At the r2SCAN+rVV10 level, a vertical heterostructure of one PtS₂ monolayer on one polar α-In₂Se₃-type Al₂Te₃ monolayer (switching-induced change, dipole away from PtS₂ to toward PtS₂, 2×2/√3×√3R30° cell, polar layer strained) (remark: not checked against measurements; rough, as the gap is nearly or fully closed) shows an energy difference per unit area (final minus initial) of 0.36 meV Å⁻², a change in the electrostatic potential jump across the slab (upper minus lower vacuum) of 2.764 V, a change in the PtS₂ conduction band edge measured from the polar layer's conduction band edge of -1.415 eV and a change in the average electrostatic potential at the PtS₂ atoms relative to that at the polar-layer atoms of 1.338 V.
At the LAK on r2SCAN geometries level, a Zn atom (bonded to 4 O at 1.86 to 2.11 Å) in amorphous Ga-Zn oxide (Ga:Zn = 1:1) (defect-free, quenched sample 4) (remark: such values missed their lab check; a learned potential made the glass) shows a C_Q(⁶⁷Zn) of -32.7 MHz.
At the HSE06 ΔSCF on r2SCAN+rVV10 geometries level, a Si atom (in I2Si; bonded to 2 I, and to Ge of the surface) of reacted SiI4 (split into I2Si (on Ge) and 2 × I (on Ge)) on unpassivated germanium (100) in the p(2×2) tilted-dimer structure (adsorbate coverage of 0.78 per nm²) (remark: not checked against measurements; other products may be lower) shows a Si 2p3/2 binding energy shift relative to Si bonded to 4 I in gas-phase SiI₄ of -3.47 eV.
According to PBEsol on HSE06 geometries, a La-on-Zr substitution neighboring a F-on-O substitution in zircon-type ZrSiO₄ (charge +1, spin 1/2, about C1 symmetry, nucleus: Zr with 8 O at 2.05 to 2.31 Å, 2.11 Å from the atom with the most spin) (remark: the defect's images may have set the spin's place; the isotropic part is numerically unsure by about 3 MHz; the isotropic part lacks core polarization) has a ⁹¹Zr Fermi contact term A_iso of 7.83 MHz.